DFT results

We ran r²SCAN+U on Rb2NpBr4Cl2 in C2/m and found that its magnetic moment is 0.00 μB/atom.
When TiAu₃Al₂ in P6₃/mmc is calculated with r2SCAN, the Ti-site μ_spin magnitude (incl. SOC) is 0.85 μB.
When AgFeF₅ in C2/c is calculated with r²SCAN + spin-orbit coupling, the orbital moment per Ag atom for M ∥ [1 0 −0.58] is 0.057 μB, the orbital moment per Fe atom for M ∥ [1 0 −0.58] is 0.007 μB, the Ag orbital magnetic moment (spin quantization axis along b) is 0.043 μB and the Fe orbital magnetic moment (spin quantization axis along b) is 0.007 μB.
When YZr5N4 in C2/m is calculated with r2SCAN, the compression modulus is 178 GPa.